According to BEEF-vdW, PdPt₅S₆Te₆ (space group Cm) (remark: doubtful: it includes the strain energy of another functional's geometry) has a heat of formation of -0.26 eV/atom.
According to DFT (PBEsol), a (100) thin film of intermetallic Ir₂CoZn (approximately 9 Å thick, with Fe on the outermost Co sites) (remark: doubtful) has a vacuum work function of 5.11 eV.
At the rVV10 level, a Ni atom occupying a Fe lattice site (next to 4 Al and 8 Fe) in ordered Fe₃Ga₀.₅Al₀.₅ (space group P4/mmm) (8.33% Ni substitution) shows an electronic density of states near the Fermi level (within about 0.4 eV) of 0.747 states/eV per atom, an electron spin polarization in an energy window around E_F of -29.53 %, a M_tot per cell of 25.4 Bohr magnetons and a maximum atom-resolved spin moment of 2.348 Bohr magnetons.
At the r2SCAN+SOC level, intermetallic Mg₅HfAu₆ (space group C2/m) (remark: doubtful: it includes the strain energy of another functional's geometry) shows a heat of formation of -0.60 eV/atom.
At the SevenNet-l3i5+D3(BJ) (machine-learned potential) level, a neutral S-on-Se antisite (site 1 of 7) in Cd6Zn2SSe7 (space group P3m1) (48-atom cell, from the pure elements) shows an energy of formation of -0.16 eV.
According to DFT (PBEsol), neutral interstitial Mg in intermetallic BaMg₁₁Zn (space group C2/m) (52-site supercell) has an electronic density of states near the Fermi level (within about 0.4 eV) of 0.437 states/eV per atom.
According to DFT (PBEsol), a Sb atom occupying a P lattice site (next to 4 In) in As₂GaIn₅P₄ (space group P4̄m2) (sublattice concentration 1/8) has an energy of substitution of 0.58 eV.
According to BEEF-vdW, the (010) surface of silver zinc indium selenide AgZnInSe₃ (space group Cm) (6.2 Å thick film) has an E_vac − E_CBM of 4.55 eV.
According to DFT (r2SCAN), the (112̄0) surface of NiAs-type CoSb (7.6 Å thick film) has an electronic density of states near the Fermi level (within about 0.4 eV) of 1.132 states/eV per atom.
At the hybrid DFT (HSE06) level, a P atom occupying an O lattice site (5-fold site) in barium strontium tungsten oxide Ba₂SrWO₆ (space group C2/m) (sublattice concentration 1/24) shows an energy of substitution of 6.35 eV.
At the PET-OMat-S (machine-learned potential) level, the barium gallium aluminum telluride BaGaAlTe₄ (space group P4/nbm) shows an elastic constant C44 of 12.46 GPa, a ν (Hill average) of 0.243, a polycrystalline P-wave velocity of 2.670 km/s, an aggregate shear-wave velocity V_S of 1.555 km/s and a Debye temperature from elastic constants of 155.0 K.
At the optB86b-vdW level, Sn5S6 (space group C2/m) (remark: doubtful: the gap is so narrow that the bands may be inverted) shows a hole eff. mass (directional harmonic avg.) of 0.429 mₑ.